Simulation summary

HSE06 gives the •Ga≡N3 defect near the interface of SiO2 on polar-face GaN (0.7 Å into the GaN from interface 1, the Ga face, (0001), of GaN against SiO2, total charge +1, reaction: Ga-H + H on an anion → bare Ga + H2) (remark: one path at one site in one model; an end point may not be fully relaxed; r2SCAN's zero-point terms may not suit the hybrids; not checked against measurements) an ETS relative to isolated DB⁰ + H2(g) + h⁺ at the GaN VBM of -3.00 eV.